Computed values

Compound; Symmetry; Theory; Remark; Energy of mixing from Ca2MgS3 and Ca2MgTe3 in the Immm structure [meV/atom]
Ca2MgTe2S; Immm; DFT (LDA); doubtful: the cell and its end members may not have kept one structure; 45.82